Calculated properties

formula & symmetry & functional & formation energy [eV per atom] & experiment \\
\hline
TbVO$_4$ & I4$_1$/amd, No. 141 & r2SCAN meta-GGA & -3.32 & - \\
CaThTa$_2$O$_8$ & C2, No. 5 & r2SCAN meta-GGA & -3.49 & - \\
V$_3$SiC & Cmcm, No. 63 & r2SCAN meta-GGA & -0.63 & - \\
CsHgSbTe$_3$ & P2$_1$/c, No. 14 & r2SCAN meta-GGA & -0.53 & - \\
LiNbO3-type ZnTiO$_3$ & R3c, No. 161 & HSEsol & -2.59 & ZnTiO3 (R-3): formation enthalpy = -309.1 kcal/mol, or -2.681 eV/atom (298 K) \\
SnS2 & R-3m & HSE06+D3 & -0.52 & SnS2 (P-3m1): formation enthalpy = -153.6 kJ/mol (298 K) \\
Ga6GeAs4Se5 & Imm2 & r2SCAN meta-GGA & -0.51 & - \\
BeCo$_2$O$_4$ & P6$_3$mc, No. 186 & r2SCAN meta-GGA & -1.79 & - \\